HISS predicts that the (10-10) surface plane of Ga6Cu3La2 (space group P-62m, hexagonal) (19.7 Å thick) (remark: doubtful: it includes the strain energy of another functional's geometry) has an E_surf of 1.20 J/m^2.

CHGNet 0.3.0 (machine-learned potential) gives the (100) surface plane of PdTa (space group P4/nmm, tetragonal) (8.2 Å thick) an E_surf of 1.76 J/m^2.

DFT-HSE06 predicts that O_{i}^{0} in Ca3STe2 (space group P-3m1, trigonal) (vs. pure elements, 24 atoms/cell) (remark: doubtful: it includes the strain energy of another functional's geometry) has a formation enthalpy of -0.89 eV.

DFT-HSE06 predicts that Ni5PdFe4Mn2 (space group P2/m, monoclinic) has a D(E) averaged from about 0.4 eV below to about 0.4 eV above EF of 0.370 states/eV per atom, a DOS spin polarization near EF of -39.20 % and a maximum atom-resolved spin moment of 3.824 μB.

DFT-r2SCAN gives a neutral Ti vacancy (site 1 of 3) in Ti5Al2N3 (space group R-3m) (40-atom cell, from the pure elements) a formation enthalpy of 3.59 eV.

DFT-HSE06 gives ordered MnSi0.75Ge0.25 (space group R3, rhombohedral) a net magnetization of 1.13 μB/atom.

DFT-HSE06 predicts that NiCoFe (space group Pnma, orthorhombic) has a D(E) averaged from about 0.4 eV below to about 0.4 eV above EF of 0.437 states/eV per atom, a DOS spin polarization near EF of -52.22 % and a maximum atom-resolved spin moment of 3.161 μB.

HSE12 gives the (010) surface plane of BaI4 (space group P-1, triclinic) (15.7 Å thick) (remark: doubtful: it includes the strain energy of another functional's geometry) an E_surf of 0.15 J/m^2.

HSEsol+SOC predicts that the (100) surface of La2Rh2Au (space group P4/mbm) (7.4 Å film) (remark: doubtful: it includes the strain energy of another functional's geometry) has an E_surf of 1.28 J/m^2.

r2SCAN+D3(BJ) predicts that a sheet of YZnPS (space group R-3m) (2 layers) has a CBM depth below vacuum of 5.08 eV.

DFT-PBEsol gives As_{Si} in Au3BaSi (space group P21/m, monoclinic) (1/6 substitution) a D(E) averaged from about 0.4 eV below to about 0.4 eV above EF of 0.372 states/eV per atom.

DFT-r2SCAN gives the (100) surface plane of Ag4Pd2Ba (space group I4/mmm, tetragonal) (10.5 Å thick) an average distance from each atom to its closest neighbor of 2.790 Å, an extent of the slab's atomic coordinates along the surface normal of 9.896 Å and a minimum nearest-neighbour distance of 2.645 Å.

PBEsol+SOC predicts that As_{Cu} in rhombohedral CuScO2 (1/7 substitution) has a net spin magnetic moment per cell of 1.995 μB and a maximum absolute m_orb over all atomic sites of 0.005 μB.

DFT-r2SCAN predicts that O_{N} in a sheet of AlB2N3 (with 16.7% oxygen) (remark: doubtful) has a CBM depth below vacuum of 2.66 eV.

r2SCAN+D3(BJ) gives V_{Se}^{0} (site 2 of 6) in Al2Ga2TeSe3 (space group P3m1, trigonal) (vs. pure elements, 48 atoms/cell) a formation enthalpy of 3.46 eV.

GAM predicts that FeZr3N (space group Cmcm, orthorhombic) has a D(E) averaged from about 0.4 eV below to about 0.4 eV above EF of 0.828 states/eV per atom.